Formula & Symmetry & System & Functional & Result \\
\hline
La₈P₄Se₃ & C2/m, monoclinic & - & r2SCAN+rVV10 & net magnetization 0.00 μB/atom \\
LiCAF (LiCAF) & - & (21̄1̄4) surface & DFT (r2SCAN) & specific surface energy 0.71 J/m2 \\
Ag₄Se₈Sn₃ & R3̄m, rhombohedral & - & r2SCAN+rVV10 & bulk elastic modulus 61 GPa \\
MnSn15Te16 & Im-3m & - & r2SCAN+rVV10 & maximum local moment m_max 4.52 Bohr magnetons; magnetization 0.00 T; E(lowest non-FM order) − E(FM) -5 meV per magnetic atom \\